We ran r²SCAN on TmAl (Pbcm, No. 57) and found that its plasma frequency along the a axis is 1.9 eV, its Drude plasma frequency along b is 2.2 eV and its c-axis plasma frequency is 3.1 eV.
When SrAg(SO4)2 (P-1, No. 2) (at 300 K) is calculated with r²SCAN, the lattice thermal conductivity is 1.4 W/(m·K), the isotopically pure lattice thermal conductivity is 1.4 W/(m·K), the phonon thermal conductivity for a grain size of 100 nm is 1.3 W/(m·K), the lattice thermal diffusivity (D_lat) is 0.63 mm²/s, the isochoric volumetric heat capacity is 2.22 MJ/(m³ K) and the anharmonic phonon linewidth as a percentage of phonon frequency (weighted by heat capacity) is 5.7.
We ran r²SCAN on TlCuPO4 (C2/c) (at 600 K) and found that its frequency below which phonons contribute 50% of κL in 100 nm grains is 87 cm^-1 and its frequency below which phonons contribute 90% of κL in 100 nm grains is 498 cm^-1.
When p-type transport in LaF3 (Pmmn, No. 59) is calculated with HSE06 with spin–orbit coupling, the Seebeck coefficient at 300 K and a carrier concentration of 1e+18 cm⁻³ is 682 uV/K, the Seebeck coefficient at 300 K and a carrier concentration of 1e+19 cm⁻³ is 484 uV/K, the Seebeck coefficient at 300 K and a carrier concentration of 1e+20 cm⁻³ is 292 uV/K and the Seebeck coefficient at 300 K and a carrier concentration of 1e+21 cm⁻³ is 136 uV/K.
We ran r2SCAN+rVV10 on Na2Ca3Br8 (C2/m, No. 12) (remark: without LO-TO splitting) and found that its highest Γ-point phonon frequency is 240 cm^-1.
When AlSb (P42/mnm, No. 136) (at 300 K) is calculated with r2SCAN+rVV10, the lattice thermal conductivity is 17 W/(m·K), the isotopically pure lattice thermal conductivity is 17 W/(m·K), the phonon thermal conductivity for a grain size of 100 nm is 8.2 W/(m·K), the lattice thermal diffusivity (D_lat) is 14 mm²/s, the isochoric volumetric heat capacity is 1.23 MJ/(m³ K) and the anharmonic phonon linewidth as a percentage of phonon frequency (weighted by heat capacity) is 0.51. Experiment gives AlSb (zincblende, F-43m) a thermal conductivity of 0.56 W/(cm K), or 56 W/(m K) (polycrystal, 300 K, large grain).
We ran r2SCAN+U and HSE06 on CaFe2Si4O12 (C2) (remark: signs depend on the cell's orientation) and found that its piezoelectric charge constant (d14) is 6.2 pC/N, its piezoelectric charge constant (d16) is -7.3 pC/N, its piezoelectric charge constant (d21) is -1.6 pC/N, its piezoelectric charge constant (d22) is -0.8 pC/N, its piezoelectric charge constant (d23) is 0.2 pC/N and its piezoelectric charge constant (d25) is 4.6 pC/N.
When electrons in SrHfSiO5 (C2/c) is calculated with r2SCAN with spin–orbit coupling, the Seebeck coefficient at 300 K and a carrier concentration of 1e+18 cm⁻³ is -468 uV/K, the Seebeck coefficient at 300 K and a carrier concentration of 1e+19 cm⁻³ is -274 uV/K, the Seebeck coefficient at 300 K and a carrier concentration of 1e+20 cm⁻³ is -110 uV/K and the Seebeck coefficient at 300 K and a carrier concentration of 1e+21 cm⁻³ is -42 uV/K.
We ran r2SCAN+rVV10 on Rb4La3CeSe8 (R-3m, No. 166) and found that its Rb-projected mean phonon frequency is 79 cm^-1, its La-projected mean phonon frequency is 109 cm^-1, its Ce-projected mean phonon frequency is 108 cm^-1 and its Se-projected mean phonon frequency is 120 cm^-1.
When Li3OsH7 (Cm) is calculated with r²SCAN (remark: has imaginary modes; without LO-TO splitting), the highest Γ-point phonon frequency is 2182 cm^-1.
We ran r²SCAN on GdZnPO (R-3m, No. 166) and found that its average volume per atom is 16.8 Å³/atom.
When LaNb3O9 (P21/m) is calculated with r²SCAN, the formation energy per atom is -3.14 eV atom⁻¹.
We ran HSE06 with spin–orbit coupling on p-type transport in MgHgSi2P4 (I-4, No. 82) and found that its Seebeck coefficient at 300 K and a carrier concentration of 1e+18 cm⁻³ is 621 uV/K, its Seebeck coefficient at 300 K and a carrier concentration of 1e+19 cm⁻³ is 428 uV/K, its Seebeck coefficient at 300 K and a carrier concentration of 1e+20 cm⁻³ is 257 uV/K and its Seebeck coefficient at 300 K and a carrier concentration of 1e+21 cm⁻³ is 117 uV/K.
When Zn2P2S6 (C2/m) is calculated with r2SCAN+rVV10, the average on-site force constant of Zn is 53 N/m, the average on-site force constant of P is 380 N/m and the average on-site force constant of S is 155 N/m.
We ran r²SCAN on Ca3Zr2SnN6 (C2/m) and found that its constant-volume specific heat (Cv, 298 K) is 0.474 J/g·K.
When holes in CaGe2O5 (Pbam) is calculated with r2SCAN with spin–orbit coupling (remark: The holes are so heavy that they may hop rather than move in bands, which the calculation assumes), the Seebeck coefficient at 600 K and a carrier concentration of 1e+18 cm⁻³ is 858 uV/K, the Seebeck coefficient at 600 K and a carrier concentration of 1e+19 cm⁻³ is 660 uV/K, the Seebeck coefficient at 600 K and a carrier concentration of 1e+20 cm⁻³ is 462 uV/K and the Seebeck coefficient at 600 K and a carrier concentration of 1e+21 cm⁻³ is 264 uV/K.
When YInSe3 (P3m1, No. 156) (at 300 K) is calculated with r2SCAN+rVV10, the cutoff frequency for 50% of the phonon heat transport is 44 cm^-1 and the cutoff frequency for 90% of the phonon heat transport is 77 cm^-1.
When BaLa4Cu4FeO13 (P4/m, No. 83) (at 300 K) is calculated with r2SCAN+U (remark: metallic, and in good metals electrons carry most of the heat; the lattice part leaves out scattering by electrons, so may be too high), the a-axis phonon thermal conductivity κph is 2.1 W/(m·K), the lattice thermal conductivity κl in the b direction is 2.1 W/(m·K) and the lattice thermal conductivity along the c axis is 3.9 W/(m·K).
We ran r2SCAN+rVV10 on ordered In0.5Al0.5Sb (R3m, No. 160) (remark: without LO-TO splitting) and found that its highest Γ-point phonon frequency is 314 cm^-1.
We ran r²SCAN on SrZrO3 (P4mm, No. 99) and found that its Fröhlich coupling constant α for electrons is 2.98, its electron-polaron binding energy Eb is 192 meV, its polaron effective mass m*p (electron) is 1.3 m_e, its αh is 4.95, its hole polaron binding energy is 328 meV and its average energy of the polar longitudinal-optic modes is 62 meV.
We ran r2SCAN with spin–orbit coupling on conduction electrons in pseudobrookite-type Al2TiO5 and found that its Seebeck coefficient at 900 K and a carrier concentration of 1e+18 cm⁻³ is -805 uV/K, its Seebeck coefficient at 900 K and a carrier concentration of 1e+19 cm⁻³ is -607 uV/K, its Seebeck coefficient at 900 K and a carrier concentration of 1e+20 cm⁻³ is -410 uV/K and its Seebeck coefficient at 900 K and a carrier concentration of 1e+21 cm⁻³ is -224 uV/K.
When ordered ZnTe0.5Se0.5 (P-4m2, No. 115) is calculated with r²SCAN, the constant-volume temperature coefficient of the bandgap at 300 K is -0.31 meV/K, the zero-point vibrational correction to the bandgap without lattice expansion is -45 meV and the fixed-lattice el-ph ΔEg(300 K) including ZPR is -115 meV.
When p-type transport in BaSr5Te6 (C2/m, No. 12) is calculated with HSE06 with spin–orbit coupling, the Seebeck coefficient at 900 K and a carrier concentration of 1e+18 cm⁻³ is 612 uV/K, the Seebeck coefficient at 900 K and a carrier concentration of 1e+19 cm⁻³ is 414 uV/K, the Seebeck coefficient at 900 K and a carrier concentration of 1e+20 cm⁻³ is 224 uV/K and the Seebeck coefficient at 900 K and a carrier concentration of 1e+21 cm⁻³ is 78 uV/K.
When Y3BiO7 (Cmcm, No. 63) is calculated with r²SCAN, the one-dimensional rms displacement of Y atoms at 0 K is 0.037 Å, the one-dimensional rms displacement of Bi atoms at 0 K is 0.025 Å and the one-dimensional rms displacement of O atoms at 0 K is 0.058 Å.